First-principles data

Formula, Space group, Functional, CBM effective mass [m_0]
ZnLiKSe2, I-4m2, DFT (r2SCAN), 0.22